Calculated properties

compound & symmetry & case & functional & result \\
\hline
monoclinic ZrTiMoO₆ & Cm, no. 8 & on the lattice of HfZrMoO6 & HSE06 & magnetic moment per atom 0.22 μB per atom \\
orthorhombic Ti₂RhAl₃ & Cmmm, no. 65 & - & MACE-MPA-0 (machine-learned potential) & Voigt–Reuss–Hill shear modulus 61.97 GPa; polycrystalline Young's modulus (Hill) 162.4 GPa; VRH Poisson's ratio 0.310; longitudinal wave speed c_L in a polycrystal 6.658 km s⁻¹; transverse wave speed c_T in a polycrystalline solid 3.493 km s⁻¹; elastic-constant Debye temperature T_D 469.2 K \\